Simulation summary

WC run on PbZn3O4 in P-4m2 finished: harmonic mean of the directional hole effective masses = 1.521 m_e
DFT-PBEsol run on CaZrP2O8 in P-3m1 (remark: doubtful) finished: harmonic mean of the directional hole effective masses = 2.684 m_e
DFT-r2SCAN run on B2GaAl2N5 in I-4m2 finished: D_calc = 4.132 g/cm^3, avg. NN distance r_NN = 1.741 angstrom, lattice parameter a = 2.864 angstrom, c-axis length = 21.10 angstrom, ⟨d_NN⟩ (B site, 4-fold coordination) = 1.665 angstrom
DSH run on Ge1 O8 Zr3 in Pmmm, no. 47 finished: calculated direct band gap = 4.132 eV